Calculated properties

3C-SiC, complex formed by B replacing Si and B replacing Si (BSi–BSi), 3C polytype, charge state -1, point group Cs | HSE06 at r2SCAN's lattice | average distance to 3 neighbouring C atoms from the defect B whose closest C is nearer 1.657 angstrom | B–C bond length (4th shortest at the defect) 1.675 angstrom